Crystal; Symmetry; Functional; Remark; Maximum zone-center phonon frequency (no LO-TO splitting) [cm⁻¹]
Mg2Au3; #164; SevenNet-0 (machine-learned potential); without LO-TO splitting; 235